* tetragonal Eu3Bi2S4F4 (I4/mmm, no. 139): r2SCAN+rVV10 principal EFG component V_zz at the Bi site -5.93 ×10²¹ V/m², η_Q(Bi) 0.00, absolute value of the nuclear quadrupole coupling constant of bismuth 60.5 MHz, highest pure quadrupole resonance frequency of bismuth 10.1 MHz, principal EFG component V_zz at the F site 0.89 ×10²¹ V/m², η_Q(F) 0.60
* Th2Ru6C5 (P4/mbm): r2SCAN formation enthalpy -0.3 eV/atom
* Cs2K3H5 (C2/m): r2SCAN+rVV10 shifted to the HSE06 gap long-wavelength refractive index 1.64, high-frequency relative permittivity 2.70, refractive index at a wavelength of 589 nm 1.69, long-wavelength birefringence 0.012, birefringence Δn at 589 nm 0.014, V-number 17
* Nb2AuGa3 (P63/mmc): r2SCAN N(E_F) with SOC 0.24 per eV per atom